Simulation summary

We ran DFT-PBE on the (100) surface plane of palladium nickel germanide (PdNiGe2) [Pmn21] (film thickness 3.5 Å) and found that its DOS within ~0.2 eV of E_F is 0.613 states/eV per atom.
We ran DFT-PBEsol on YNi2Si2 [I4/mmm] and found that its DOS within ~0.2 eV of E_F is 0.606 states/eV per atom.
We ran DFT-r2SCAN on the (010) surface plane of titanium palladium silicide (TiPdSi2) [P21/m] (film thickness 7.0 Å) and found that its DOS within ~0.2 eV of E_F is 0.559 states/eV per atom.
When the (001) surface plane of FeB-type TiB (film thickness 9.1 Å) is calculated with DFT (LDA), the DOS within ~0.2 eV of E_F is 0.760 states/eV per atom.
When a (100) film of RuO2 (about 9 Å thick) is calculated with DFT (LDA), the DOS within ~0.2 eV of E_F is 0.558 states/eV per atom.
When tantalum niobium nitride (TaNbN) [P4/nmm] is calculated with PBE+rVV10L, the DOS within ~0.2 eV of E_F is 0.541 states/eV per atom.
When 1T-TaSe2 [P-3m1] is calculated with optB88-vdW, the DOS within ~0.2 eV of E_F is 0.493 states/eV per atom and the Fermi-surface average of v_F is 5.596 10⁵ m/s.
We ran DFT-PBE on the (10-10) surface plane of Pd2In3 intermetallic [P-3m1] (film thickness 8.0 Å) and found that its DOS within ~0.2 eV of E_F is 0.405 states/eV per atom.
We ran RPBE on tungsten titanium nitride (WTiN2) [P-3m1] and found that its DOS within ~0.2 eV of E_F is 0.224 states/eV per atom and its Fermi-surface average of v_F is 4.091 10⁵ m/s.
We ran r2SCAN+rVV10 on the (11-20) surface plane of HfZr intermetallic [P-6m2] (film thickness 16.1 Å) and found that its DOS within ~0.2 eV of E_F is 0.732 states/eV per atom.
When the (001) surface plane of FeB-type TiSi [Pnma] (film thickness 7.4 Å) is calculated with DFT-r2SCAN, the DOS within ~0.2 eV of E_F is 0.940 states/eV per atom.
When the (100) surface plane of hafnium iridium silicide (HfIrSi2) [Pmn21] (film thickness 8.1 Å) is calculated with DFT-PBE, the DOS within ~0.2 eV of E_F is 0.435 states/eV per atom.
When a (110)-oriented slab of tantalum carbide (TaC) (approximately 8 Å thick, with Ti on the outermost Ta sites) is calculated with DFT-PBEsol, the DOS within ~0.2 eV of E_F is 0.367 states/eV per atom.
When a (11-20) film of HfSe (about 9 Å thick, with Te for the outermost Se) is calculated with DFT-PBEsol, the DOS within ~0.2 eV of E_F is 0.628 states/eV per atom.
We ran DFT (LDA) on a sheet of SnCuS2 [P4mm] (2 layers) (remark: doubtful: the k-mesh, or the interpolation on it, may be too coarse) and found that its DOS within ~0.2 eV of E_F is 0.394 states/eV per atom.
We ran DFT-PBEsol on the (110) surface plane of W5Re2 intermetallic [C2/m] (film thickness 12.9 Å) and found that its DOS within ~0.2 eV of E_F is 0.871 states/eV per atom.